When electron ionization of gaseous LiH with loss of a neutral hydrogen atom to leave Li⁺ + 2e⁻ is calculated with r²SCAN-D4//ωB97X-D3(BJ) (remark: not checked against measurements), the thermochemical threshold at 0 K is 7.67 eV.
We ran r²SCAN ΔSCF on r²SCAN+rVV10 geometries on a C atom (bonded to O and 2 C, and to Si of the surface) of intact adsorbed acetylacetone (enol) on bare Si(100), with buckled dimers (p(2×2)) (coverage 0.85 per nm²) (remark: not checked against measurements; at best metastable, as a reacted form is lower) and found that its C 1s photoelectron peak shift on the binding-energy scale, measured from C bonded to O and 2 C in Hacac vapour with heavy neighbours 1.31, 1.38 and 1.49 Å away is -2.23 eV, its initial-state part of the C 1s shift (relative to C bonded to O and 2 C in gaseous Hacac, 1.31, 1.38 and 1.49 Å from its heavy neighbours) is -0.09 eV and its final-state (screening) part of the C 1s shift (relative to C bonded to O and 2 C in gaseous Hacac, 1.31, 1.38 and 1.49 Å from its heavy neighbours) is -2.14 eV.
We ran PBEsol ΔSCF on r²SCAN+rVV10 geometries on a C atom (in CH3; bonded to 3 H, and to Si of the surface) of reacted InMe3 (split into C2H6In (on N) and CH3 (on Si)) on amorphous Si3N4 with 4.3 NH2 and 4.3 NH per nm² (coverage 0.86 per nm²) (remark: not checked against measurements; one small patch, and a learned potential made the glass; the surface is metastable, as it has a lower form; other products may be lower) and found that its C 1s core-electron binding energy shift (ΔCEBE) from C attached to 3 H and one In in gaseous Me3In is -1.16 eV.
We ran DFT (r2SCAN) on a Zn atom (bonded to 4 O; 2.77 Å from the defect) at interstitial H (charge +1; as a hydroxyl; nearest metals Zn at 2.6 Å, Ga at 2.7 Å, Zn at 2.8 Å, Zn at 2.8 Å and In at 2.9 Å) in In-Ga-Zn oxide (amorphous, 5:1:6 metal atomic ratio) (remark: not checked against measurements; a learned potential made the glass; without the cell's charged background, about 0.2 eV higher per unit of positive charge; with the core hole its sign may differ) and found that its initial-state contribution to the Zn 1s binding energy shift from the average over Zn atoms in the defect-free film is 0.34 eV and its change in the atom's initial-state Zn 1s binding energy on introducing the defect is 0.02 eV.
We ran HSE06 on r²SCAN geometries on a Zn atom (bonded to 4 O; 3.87 Å from the defect) at an O vacancy holding two H (charge 0; as two H on metals; the missing O was bonded to 4 Zn; nearest metals Zn at 1.9 Å, Zn at 2.0 Å, Zn at 2.1 Å, Zn at 2.1 Å and Zn at 3.7 Å) in In-Ga-Zn oxide (amorphous, 1:1:4 metal atomic ratio) (remark: such values missed their lab check; a learned potential made the glass; includes a lasting rearrangement of the glass) and found that its zinc-67 quadrupolar coupling C_Q is 34.9 MHz.
We ran hybrid DFT (HSE06) on a nearest-neighbor Vac$_\text{O}$–Vac$_\text{O}$ pair in wurtzite BeO (most favourable atomic arrangement for each defect charge) (remark: not checked against measurements) and found that its lowest principal value of the defect elastic dipole, q = +1, Fermi energy at the valence-band maximum (expansion positive) is -3.0 eV, its intermediate principal double-force moment of the defect (elastic dipole, positive = expansive), charge +1, Fermi level at the top of the valence band is -2.1 eV and its largest principal elastic dipole component, q = +1, Fermi level referenced to and set at the VBM (positive sign for lattice dilation) is 3.6 eV.
When the gas-phase dissociative electron attachment e⁻ + VOBr3 → VOBr2⁻ + Br is calculated with PBE0-D3(BJ)//ωB97X-D3(BJ) (remark: not checked against measurements), the thermochemical threshold at 0 K is -0.38 eV.
We ran DFT (r2SCAN) on a Ga atom (neighbours O at 1.78, 1.84 and 1.85 Å; H at 1.67 Å; nearest metal Ga at 2.76 Å; 1.67 Å from the defect) at an O vacancy holding one H (charge +1; as H on metal; the missing O was bonded to 3 Ga; nearest metals Ga at 1.7 Å, Ga at 2.0 Å, Ga at 2.7 Å, Zn at 3.2 Å and Zn at 3.2 Å) in a-GaZnO (Ga:Zn = 1:1) (remark: such values missed their lab check; a learned potential made the glass) and found that its ⁷¹Ga quadrupole coupling constant (C_Q) is 19.8 MHz and its quadrupole asymmetry parameter η is 0.88.
When an O atom (in C2H5O3Zn; bonded to 2 O) of the adsorbed product of the step O-ZnEt* + O3 → O-Zn(CH2CH2-OOOH)* (earlier: ZnEt2 binds at O-H and loses Et as C2H6) on hydroxylated wurtzite ZnO(0001), with 5.6 bridging OH per nm² (coverage 0.92 per nm²) is calculated with r²SCAN ΔSCF on r²SCAN+rVV10 geometries (remark: not checked against measurements; the slab has an unscreened polarization field; the product may have lower forms), the initial-state part of the O 1s shift (relative to O bonded to 2 O in gaseous O3) is -6.05 eV.
When atomic carbon incorporated interstitially just below the Si-terminated (10-12) facet of TaSi$_2$ (C coverage of 1.0 atoms/nm², most favorable site 2.15 to 4.3 Å beneath the surface) is calculated with rev-vdW-DF2, the lowest of the three C normal-mode frequencies in a rigid host is 399 1/cm, the second lowest of the three C normal-mode frequencies in a rigid host is 739 1/cm and the frozen-host frequency of the hardest of the three vibrational modes of the carbon atom is 835 1/cm.
When W_Mo–V_Te complex in free-standing monolayer 2H-MoTe$_2$ is calculated with hybrid DFT (HSE06) (remark: not checked against measurements), the formation energy when neutral (from bcc W, bcc Mo and solid Te) is 3.19 eV.
We ran ωB97M-V//ωB97X-D3(BJ) on the capture of a free electron by vapor-phase ZrCl(NH$_2$)$_3$ with dissociation to ZrCl(NH$_2$)$_2$⁻ + NH$_2$ (remark: not checked against measurements) and found that its thermochemical threshold at 0 K is 3.79 eV.
We ran RPBE//r²SCAN+rVV10 on the reaction Cd* + 2 F* + HCl(g) → Cd vacancy + CdFCl(g) + HF(g) at a top Cd atom (originally bonded to 7 F) on (111)-oriented CdF$_2$ surface (1.50 nm² supercell) (remark: r2SCAN+rVV10 missed its lab check on which materials etch) and found that its overall reaction energy per atom removed is 1.64 eV.
When a nearest-neighbor Vac$_\text{Ga}$–F$_\text{N}$ pair in wurtzite GaN (charge 0, spin 1/2, about C1 symmetry, nucleus: N with 3 Ga at 1.92 to 1.93 Å, with the most spin) is calculated with DD-PBE0 on HSE06 geometries, the isotropic hyperfine parameter A$_{iso}$ of ¹⁴N is 34.1 MHz, the ¹⁴N dipolar HFCC A$_{dip}$ (A∥ = A$_{iso}$ + 2A_dip) is 37.3 MHz, the quadrupolar coupling constant C$_Q$ for nitrogen-14 is 3.94 MHz and the atomic spin population (Voronoi partitioning) is 0.814 electrons.
When the surface reaction Ru(C$_2$H$_5$)(ads) + O(ads) → Ru(C$_2$H$_4$)(ads) + OH(ads) on Ru(10-15) is calculated with harmonic transition-state theory on optB88-vdW//rev-vdW-DF2 (remark: the same calculation in rev-vdW-DF2 missed its lab check on barriers), the log₁₀(k$_1$/s⁻¹), forward step, per site with θ = 1 for each adsorbed reactant, T = 200 °C is 1.0, the log₁₀(k$_1$/s⁻¹), forward step, per site with θ = 1 for each adsorbed reactant, T = 300 °C is 3.1, the log₁₀(k$_1$/s⁻¹), forward step, per site with θ = 1 for each adsorbed reactant, T = 400 °C is 4.7 and the log10 k$_b$ (s⁻¹ per site, unit coverages) at 300 °C is 2.7.
When the reaction Ru(CO)$_3$(OH$_2$)(g) + e⁻ → Ru(CO)$_2$(OH$_2$)⁺(g) + CO(g) + 2e⁻ is calculated with PBE0-D3(BJ)//ωB97X-D3(BJ) (remark: not checked against measurements), the thermochemical threshold at 0 K is 8.48 eV.
When the reaction star-C4* → CCC* + C* on Al/Sc-terminated Al3Sc(111) (star-C4: three bare carbon atoms around a fourth) is calculated with rev-vdW-DF2, the breaking C–C bond length in the transition state is 2.45 Å, the transition-state imaginary-mode wavenumber with immobile slab atoms, sign dropped is 274 1/cm, the net QTAIM charge on the adsorbate in the transition state is -4.82 e and the ZPE(TS) − ZPE(reactant state) is -0.06 eV.
When RuH$_2$(PF$_3$)$_2$* dissociation to RuH(PF$_3$)$_2$* + H* over the Ru/Si-terminated CsCl-type RuSi(110) slab is calculated with optB88-vdW//rev-vdW-DF2 (remark: this method puts whole depositions too far uphill), the reaction energy with each species adsorbed separately is 0.10 eV.
We ran RPBE//rev-vdW-DF2 on acac adsorbed on Al/Ir-terminated IrAl(110) (acac: acetylacetonate) (remark: the same calculation in rev-vdW-DF2 missed its lab check) and found that its ΔE$_f$ (vs. CH$_4$(g), H$_2$O(g), H$_2$(g)) is 6.31 eV.
When interstitial H (H$_\text{i}$) diffusion in α-Ta (path: the lowest for long-range travel) is calculated with DFT (PBEsol), the migration energy barrier is 0.18 eV.
We ran r²SCAN on HSE06 geometries on a nearest-neighbor F$_\text{O}$–F$_\text{O}$ pair in α-quartz SiO$_2$ (space group P3$_2$21, #154) (charge -1, spin 1/2, about C1 symmetry, nucleus: F with 1 Si at 1.65 Å, part of the defect, 1.65 Å from the atom with the most spin) (remark: this charge is never the stable one) and found that its atomic spin population (Voronoi partitioning) is 0.033 electrons.
We ran transition-state theory on optB88-vdW//r²SCAN+rVV10 (no better than guessing on published processes) on the initial uptake of MoOF4 with no inhibitor on bare Mo(110) versus amorphous TiO2 with 4.1 OH per nm² (precursor at 10 Pa) (remark: r2SCAN+rVV10 missed its lab check on sticking probabilities; first steps on ideal surfaces, not a film's selectivity; one patch of a glass that a learned potential made; this approach missed its lab check on selectivity; uptake on Mo(110) may be too high) and found that its lg of the substrate-to-substrate uptake rate ratio, Mo(110) divided by TiO$_2$, T = 250 °C is 0.1, its lg of the substrate-to-substrate uptake rate ratio, Mo(110) divided by TiO$_2$, T = 400 °C is 0.6 and its lg of the substrate-to-substrate uptake rate ratio, Mo(110) divided by TiO$_2$, T = 550 °C is 1.3.
When the reaction HfCp2Cl2 → C10H9Cl2Hf* + H* (by C-H scission; HfCp2Cl2 = dichlorobis(cyclopentadienyl)hafnium) at a full inhibitor layer of (dimethylamino)trimethylsilane (bound by SiMe3(NMe2) → SiC5H14N* + ½ H2; 2.0 per nm²) on bare W(110) (1.48 nm² cell, gas at 10 Pa) is calculated with transition-state theory on optB88-vdW//r²SCAN+rVV10 (remark: not checked against measurements; from a constrained structure, not a true saddle; the inhibitors move aside, over an unknown barrier; the top may be a constrained point on the way into the layer; with estimated vibrations), the Arrhenius E$_a$ of the reaction from the adsorbed state at 250 °C is 0.61 eV, the log10(k/s⁻¹) from the adsorbed state at 250 °C is 6.2, the log10(k$_{rev}$/s⁻¹) at 250 °C is 3.7 and the log10 of the reactive sticking coefficient at 250 °C is -6.3.
We ran DFT (PBEsol) on Li$_2$PtH$_2$ (space group Immm, #71) (relaxed using the r2SCAN functional, a the shortest axis and c the longest) and found that its ρλ along the a axis at constant λ is 16.2 ×10⁻¹⁶ Ω m², its b-axis ρ₀λ figure of merit in the constant-mean-free-path approximation is 22.1 ×10⁻¹⁶ Ω m², its ρ₀λ product along c (constant mean free path approximation) is 359 ×10⁻¹⁶ Ω m² and its resistivity-mean free path product ρλ in the constant-λ approximation (from the orientationally averaged conductivity) is 27.4 ×10⁻¹⁶ Ω m².